Computed values

r²SCAN predicts that a neutral Ga vacancy in GaAl5As2Sb4 (space group P3m1) (48-atom cell, from the pure elements) (remark: doubtful) has a formation enthalpy of 2.34 eV. HSE gives a neutral vacant Al site (Va(Al)) in InGa2AlAs4 (space group I-42m) (32 atoms per supercell) a calculated largest spacing between adjacent energy levels near the Fermi level of 0.778 eV and a calculated energy of the lowest unoccupied state relative to the highest occupied state of 0.000 eV. GGA-PBEsol predicts that Ta2Pd4Au3(001) surface (space group C2/m) (16.3 Å thick layer) has a WF of 4.99 eV. r²SCAN predicts that a Bi-on-Sn substitution (Bi(Sn)) in Ba2ZrSnO6 (space group Fm-3m) (1 of 4 replaced) (remark: doubtful) has a total magnetization of the cell of 0.407 Bohr magnetons and a highest spin moment of any atom of 0.076 Bohr magnetons. HSE gives Sc8C2O (space group C2/m) (remark: doubtful: it includes the strain energy of another functional's geometry) an E_f of -0.84 eV atom⁻¹. r2SCAN+D3(BJ)-ATM gives Sc3MoO6 (space group R-3) a highest spin moment of any atom of 1.883 Bohr magnetons. r2SCAN+D3(BJ)-ATM gives Si4C (space group I41/amd) an E_f of 0.23 eV atom⁻¹. r²SCAN gives a Ru-on-Rh substitution (Ru(Rh)) in NbRhNi2 (space group Pmmn) (1 of 8 replaced) a ΔE_sub of 0.45 eV.